{"compound": "monoclinic Li2SiO3", "space_group": "Cc, No. 9", "method": "r²SCAN", "mean first-shell distance at the O site [Å]": 1.645}
{"compound": "monoclinic SbO2", "space_group": "C2/m, No. 12", "method": "r2SCAN+D3(BJ)", "mean first-shell distance at the O site [Å]": 1.969}
{"compound": "monoclinic Ag2SiO3", "space_group": "P2_1/c, No. 14", "method": "GGA-PBEsol", "mean first-shell distance at the O site [Å]": 1.660}
{"compound": "monoclinic ordered BaCaSi0.5Ge0.5O4", "space_group": "Pm, No. 6", "method": "HSE", "mean first-shell distance at the O site [Å]": 1.696}